First-principles data

DFT (r2SCAN) predicts that a (0 0 1)-oriented surface of LaCuGa3 (space group I4mm, tetragonal) (terminated by La over Ga and, on the other side, terminated by Cu over 2 Ga) has an average surface energy of 1.37 J/m² and a mean tensile surface stress averaged over in-plane directions of 0.5 N/m.
DFT (r2SCAN) predicts that a (1 0 1)-oriented surface of Ba2CaCu2HgO6 (Hg1212) (terminated by CuO over Ba, from the bulk band edges) has an EA of 3.05 eV.